Simulation summary

| compound | space group | case | method | avg. 1NN radial relaxation around the defect (+ outward, − inward) [Å] | maximum host-atom displacement Δr_max [Å] |
|---|---|---|---|---|---|
| GaAlP2 | Cm | neutral P vacancy (site 2 of 6), 36-atom cell | r²SCAN | -0.128 | 0.315 |
| rhombohedral ScTiH4 | No. 166 | neutral Ti-site vacancy, 24-atom cell | GGA-PBEsol | 0.063 | 0.070 |